Calculated properties

Compound; System; Functional; Remark; Activation barrier from the separately adsorbed reactants [eV]
the reaction CH3CH2C(O)CHCHCHCH* + O* → CH3CH2C(O)CHCHCCH* + OH* on Mo(110); -; r²SCAN+rVV10//rev-vdW-DF2; the same calculation in rev-vdW-DF2 missed its lab check; 1.69
reaction tmm* + O* → CH2C(CH)CH2* + OH* on Ru(0001); tmm: trimethylenemethane; optB88-vdW//rev-vdW-DF2; the same calculation in rev-vdW-DF2 missed its lab check; 2.02
elementary step Rh(CH2CHCH2)3* + H* → Rh(CH2CHCH2)2* + CH3CHCH2* on Rh(111); -; optB88-vdW//rev-vdW-DF2; "the same calculation in rev-vdW-DF2 missed its lab check; only an estimate, as no saddle converged"; 0.47
reaction Ni(Me-amd)2* + H* → Ni(Me-amd)* + HMe-amd* on Ni-terminated δ-Ni2Si(100) (axes b < a < c); HMe-amd: N,N'-dimethylacetamidine, Me-amd: N,N'-dimethylacetamidinate; RPBE//rev-vdW-DF2; "the saddle is only one stage's, and another may be higher; the barrier may be far too high, as the path may not begin at the reactant's lowest pose; DFT didn't follow the whole path"; 0.76
elementary step WOF4* + Si* → WOF3* + SiF* on W(110); -; optB88-vdW//rev-vdW-DF2; the same calculation in rev-vdW-DF2 missed its lab check; 0.45
elementary step CH3CH2C(O)CHCHCHCH* + O* → CH3CHC(O)CHCHCHCH* + OH* on Ni(111); -; rev-vdW-DF2; "this method missed its lab check; the barrier may be too low, as DFT didn't follow the whole path"; 0.80
the reaction NH3* + Cl* → NH2* + HCl* on Co/Si-terminated CoSi2(110); -; rev-vdW-DF2; this method missed its lab check; 1.23
the reaction Al(C2H5)3Cl* + ScCp2* → Sc(C2H5)Cp2* + Al(C2H5)2Cl* on Al/Sc-terminated Al3Sc(111); -; optB88-vdW//rev-vdW-DF2; "the same calculation in rev-vdW-DF2 missed its lab check; close to its periodic image, so may depend on the cell's size; only an estimate, as no saddle converged"; 0.66
reaction Ti(N(CH3)2)2Cl2* + H* → Ti(N(CH3)2)2Cl* + HCl* on Al-terminated γ-TiAl(110); -; r²SCAN+rVV10//rev-vdW-DF2; "the same calculation in rev-vdW-DF2 missed its lab check; the energy of spin polarization is rev-vdW-DF2's; the slab's lower magnetic state isn't used"; 2.51
reaction H2O* + I* → HI* + OH* on the Al/Co-terminated CoAl(110) surface; -; r²SCAN+rVV10//rev-vdW-DF2; "the same calculation in rev-vdW-DF2 missed its lab check; the slab's lower magnetic state isn't used"; 1.40
reaction Hf(N(CH3)2)* + H* → Hf* + HN(CH3)2* on Si-terminated HfSi(210) (axes b < c < a); -; r²SCAN+rVV10//rev-vdW-DF2; "the same calculation in rev-vdW-DF2 missed its lab check; a lower minimum lies just before the saddle; only an estimate, as no saddle converged"; 1.38
elementary step CH3CH* + O* → CH2CH* + OH* on Cu(111); -; RPBE//rev-vdW-DF2; -; 0.69